Simulation summary

With PBEsol, we obtain for the orthorhombic nickel monogermanide (001) surface (8.6 Å film) an E_surf of 1.68 J/m².
With PBEsol, we obtain for the fcc cobalt metal (001) surface (15.6 Å film) an E_surf of 2.92 J/m². When Co (Fm-3m) is measured, the mean surface energy is 2.282 J/m² (high temperature, near melting point).